Simulation summary

| formula | symmetry | method | result |
|---|---|---|---|
| NaCaLaI6 | P312 | DFT (PBEsol) | formation energy per atom -1.67 eV/atom |
| NbVO4 | I41md | revPBE | DOS near E_F (about ±0.4 eV) 0.369 states/eV per atom; spin polarization around the Fermi energy 88.55 %; maximum local spin moment 1.630 μ_B |